Calculated properties

Calculations on the (001) surface of CsRh6Al4Te2 [P4/mmm, tetragonal] with r2SCAN meta-GGA yield a surface formation energy of 0.24 J/m². With r2SCAN+rVV10, we obtain for Ga2GeTe2 [P3m1, trigonal] a compression modulus of 30 GPa. With r2SCAN meta-GGA, we obtain for the (001) surface of LaYI4Br2 [C2, monoclinic] an ionisation energy of 7.13 eV. With PBE0, we obtain for MgBe2(PO4)2 [P-3, trigonal] a theoretical E_g of 8.97 eV. With r2SCAN meta-GGA, we obtain for AcAsS [P21/m] a net magnetic moment μ of 0.00 μB/atom. With r2SCAN+rVV10, we obtain for rock-salt SnS a particle elongation (Gibbs–Wulff construction) of 1, a particle flatness (Wulff model) of 1, an area-weighted mean surface energy from the Wulff construction of 0.28 J/m² and a nanoparticle formation energy (size 5 nm) of -0.378 eV/atom. With r2SCAN meta-GGA, we obtain for the (112) surface of Ru2NbSn [I4/mmm] a surface formation energy of 1.57 J/m². Calculations on GeSiAs [C2/m, monoclinic] with r2SCAN+rVV10 yield a heat of formation of -0.01 eV/atom. With HSE06 with spin-orbit coupling where it matters, over all directions, we obtain for CaGa4O7 [C2/c, monoclinic] a CBM effective mass of 0.38 m_e. With r2SCAN meta-GGA, we obtain for the (023) surface of Cs2ZnSi4 [Fddd, orthorhombic] a surface formation energy of 0.17 J/m². With r2SCAN meta-GGA, we obtain for LiLu2BiO6 [P21/c, monoclinic] a net magnetic moment μ of 0.00 μB/atom. With r2SCAN meta-GGA, we obtain for OsRh31Ge16 [Pm, monoclinic] an energy relative to the most stable decomposition products of 24 meV per atom and a cohesion energy of 5.42 eV/atom. With r2SCAN meta-GGA, we obtain for Ti2ReRu5Al4 [P-3m1, trigonal] a ρ_calc of 8.99 g cm⁻³, a cohesion energy of 5.92 eV/atom and a total density of states (TDOS) at E_F of 0.759 per eV per atom. Calculations on the (201) surface of Sc4GeTe3 [Cmmm, orthorhombic] with RPBE yield a non-dissociative NH3 adsorption energy with the RPBE functional of -0.70 eV. Calculations on AcNi2B2C [I4/mmm, tetragonal] with r2SCAN meta-GGA yield a heat of formation of -0.35 eV/atom. With r2SCAN meta-GGA, we obtain for LuSn2NbO6 [R3, rhombohedral] a heat of formation of -2.47 eV/atom.